First-principles data

Calculations on Ag substituting for Cu in CuAl6 (space group I4/mmm) (1-in-5 replacement) with r²SCAN yield a lattice parameter a of 2.824 Å, a unit-cell edge length c of 26.91 Å, a ⟨d⟩ from the doped site to its 12 NNs of 2.736 Å and a relative change in mean atomic volume of 1.366 %. Calculations on a neutral Hf vacancy defect (site 2 of 2) in Hf3TaSe8 (space group P-3m1) (36-atom supercell) with DFT-LDA yield a DOS within ~0.4 eV of EF of 0.462 states/eV per atom. Calculations on a neutral Se vacancy defect (site 1 of 2) in Mo2S3Se (space group R3m) (vs. pure elements, 36 atoms/cell) with r2SCAN+D3(BJ) yield an E_f of 2.76 eV. With GGA-PBEsol, we obtain for Mo substituting for Au in A15 Ti3Au (25% Mo doping) a DOS within ~0.4 eV of EF of 1.253 states/eV per atom. Calculations on a neutral Ga vacancy in Sc2InGaN4 (space group R3m) (32-atom cell, from the pure elements) with MACE-MPA-0 (machine-learned potential) yield an E_f of 3.16 eV. Calculations on a (101) slab of Pt2Ni3Al5 (space group P4/mmm) (film thickness 8.7 Å) with HSE (remark: doubtful: it includes the strain energy of another functional's geometry) yield an E_surf of 2.15 J/m². With GGA-PBEsol, we obtain for the neutral Ca self-interstitial in Ca2CoPt3Si4 (space group P-4m2) (30-atom supercell) (remark: doubtful) a total magnetic moment per cell of 0.390 μ_B. With GGA-PBEsol, we obtain for a (010) slab of CrIrCo2 (space group Cmcm) (film thickness 8.8 Å) (remark: doubtful) an electron work function of 5.09 eV. When ZnTe (cubic, F-43m) is measured, the electron affinity is 3.5 eV. Calculations on a (10-10) slab of ZnTe (space group P63mc) (film thickness 3.7 Å) with r²SCAN yield an EA of 3.27 eV. Calculations on Mg2Hg3Te3SSe (space group C2221) with r²SCAN yield a volume per atom of 31.2 Å^3/atom. With r²SCAN, we obtain for HfTiGe (space group P-62m) a heat of formation of -0.76 eV atom⁻¹. Calculations on a (0001) slab of ScFe6Ge4 (space group R-3m) (film thickness 13.1 Å) with r2SCAN+rVV10 (remark: not the ground state) yield an electron work function of 5.16 eV. Calculations on Rb2NaHoF6 (space group I4/m) with GGA-PBEsol yield a largest local spin magnetic moment μ_spin of 3.858 μ_B. With r²SCAN, we obtain for the (110) surface of Sc3Co2Pd (space group P4/mmm) (4.4 Å film) a net spin moment of 0.21 μ_B/atom. Calculations on a (0001) slab of TiCo3 (space group P63/mmc) (film thickness 18.5 Å) with GGA-PBEsol yield a net spin moment of 0.69 μ_B/atom. Calculations on S substituting for Cl (site 4 of 4) in W2NCl8 (space group P-1) (1-in-24 replacement) with HSE (remark: doubtful: it includes the strain energy of another functional's geometry) yield a ΔE_sub of 0.96 eV.